First-principles data

At the PBEsol level, the ordered Ba0.75Sr0.25(001) surface (Cmcm) (6.8 Å film) shows a work function of 2.46 eV.
At the r2SCAN level, a neutral S monovacancy (site 2 of 2) in ZnGa2S2Te2 (P1) (35-atom cell, from the pure elements) shows a formation energy of 2.85 eV.
According to HSE06, CdHg2Te3 (I-4m2) (remark: doubtful: it includes the strain energy of another functional's geometry) has a formation energy of -0.38 eV/atom.
At the r2SCAN level, a neutral Mo monovacancy in YZrMo4 (F-43m) (24-atom cell) shows a density of states within about 0.4 eV of the Fermi level of 0.957 states/eV per atom.
According to PBEsol, Be substituting for Sn in Cu2ZnSnS4 (I-4) (1 in 4) (remark: doubtful: the moment doesn't fit the electron count, so bands are partly filled on this k-mesh) has a net spin moment of the cell of 0.545 μB and a largest spin moment on one atom of 0.056 μB.
According to PET-OMat-S (machine-learned potential), Au-site Ag (4-fold site) in La2IrAu3Al4 (C222) (1 in 9) has a substitution energy of 0.79 eV.
At the PBEsol level, Ag substituting for Al in β1-Cu3Al (Fm-3m) (1 in 8) shows a density of states within about 0.4 eV of the Fermi level of 0.271 states/eV per atom.
According to MS-PBEl, the (111) surface of L12 TiAl3 (Pm-3m) (11.4 Å film) has a work function of 4.29 eV.
According to rev-vdW-DF2, the (100) surface of Ba4SbTe2Br (I4/mmm) (13.8 Å film) (remark: doubtful: it includes the strain energy of another functional's geometry) has a surface energy of 0.37 J/m2.
According to PBEsol, the PuOs2Si2(100) surface (I4/mmm) (4.1 Å film) has a mean distance to the nearest neighbour of 2.481 Å, a distance between the film's outermost nuclei of 2.806 Å and a shortest distance between two atoms of 2.424 Å.
At the r2SCAN+D4 level, neutral O at an interstitial site in NaCuS (P63/mmc) (24-atom cell) shows a calculated widest gap near the Fermi level of 0.731 eV and a calculated gap between filled and empty levels of 0.731 eV.
At the TM level, a neutral vanadium monovacancy (4-fold site) in V4C3 (Cmmm) (28-atom cell, C-rich) (remark: doubtful: it includes the strain energy of another functional's geometry) shows a formation energy of 3.17 eV.
According to BEEF-vdW, Be substituting for Ni in NiAl2O4 (I41/amd) (1 in 4) has a density of states within about 0.4 eV of the Fermi level of 0.320 states/eV per atom, a spin polarisation near the Fermi level of -99.99 %, a net spin moment of the cell of 6 μB and a largest spin moment on one atom of 1.602 μB.
At the HSE03 level, the CaSn2Te3(001) surface (Immm) (13.4 Å film) shows an ionization energy of 4.91 eV.
According to r2SCAN, the SnSSe(110) surface (F-43m) (9.4 Å film) has an electron affinity of 5.02 eV.
According to r2SCAN, the TiVO4(010) surface (Imm2) (5.6 Å film) has a calculated band gap of 0.17 eV.
According to rev-vdW-DF2, ScPtZn (Cmcm) has a density of states within about 0.4 eV of the Fermi level of 0.491 states/eV per atom.
According to EV93, the (110) surface of RhNiCuGa (F-43m) (10.2 Å film) has a calculated band gap of 0.00 eV.
According to r2SCAN, O-site H (site 1 of 3) in Bi2SO6 (C2/c) (2.78% H) has a lattice constant a of 14.39 Å, a lattice constant b of 4.229 Å, a lattice constant c of 8.168 Å, a mean distance from the doped site to its nearest neighbour of 1.357 Å and a change in volume per atom of 1.166 %.
At the PBEsol level, Y2ScZn (P4mm) (remark: without LO-TO splitting) shows a highest zone-center phonon frequency of 183 cm-1.
According to PBEsol, Ca-site Sr in Ca2RuZn3 (R-3m) (1 in 8) has a density of states within about 0.4 eV of the Fermi level of 0.521 states/eV per atom.
According to r2SCAN+D3(BJ)-ATM, Te-site P in KMgTlSiTe4 (I222) (1 in 16) (remark: doubtful: it includes the strain energy of another functional's geometry) has a substitution energy of 1.79 eV.
According to RS-DDH, a neutral Cl-on-S antisite in K2SCl6 (Fm-3m) (36-atom cell) (remark: doubtful) has a calculated widest gap near the Fermi level of 1.665 eV.
At the r2SCAN level, the (110) surface of YScCu (I4mm) (14.1 Å film) shows a mean distance to the nearest neighbour of 2.720 Å, a distance between the film's outermost nuclei of 11.99 Å and a shortest distance between two atoms of 2.590 Å.
According to MACE-MPA-0 (machine-learned potential), the Ti8Ir2Ga(100) surface (C2/m) (11.3 Å film) has a surface energy of 2.21 J/m2.
According to PBEsol, the (100) surface of Sc2Cu2Sn (P4/mbm) (3.5 Å film) has a surface energy of 1.55 J/m2.
At the PBEsol level, Ni-site Al in RhNiP (P4/nmm) (1 in 8) shows a substitution energy of 1.73 eV.
According to r2SCAN, the SrSbAsO6(11-20) surface (P312) (10.2 Å film) has a calculated band gap of 3.02 eV.
At the r2SCAN level, Co3Ga2 (P4/mmm) (remark: doubtful) shows a transverse speed of sound in a polycrystal of 3.091 km/s and an elastic Debye temperature of 453.8 K.
At the EAM (force field) level, the Ta5Mo3(010) surface (C2/m) (6.4 Å film) shows a surface energy of 2.47 J/m2.
According to r2SCAN+rVV10, N substituting for S (site 6 of 7) in Ta3WS7Se (Cm) (1 in 21) has a density of states within about 0.4 eV of the Fermi level of 0.434 states/eV per atom.
At the r2SCAN level, a neutral In antisite on the Al site (site 3 of 3) in InAl5As6 (R3) (24-atom cell) shows a mean outward shift of the defect site's first shell of neighbours of 0.140 Å and a largest shift of a host atom of 0.142 Å.